| compound | symmetry | case | method | computed widest gap near the Fermi level [eV] | computed gap between filled and empty levels [eV] | net spin moment of the cell [μB] | largest spin moment on one atom [μB] |
|---|---|---|---|---|---|---|---|
| ordered Hf₀.₅Zr₀.₅S₀.₇₅Se₁.₂₅ | P1 | neutral S vacancy defect (site 3 of 3), supercell of 24 atoms | HISS | 0.301 | 0.000 | 2 | 0.413 |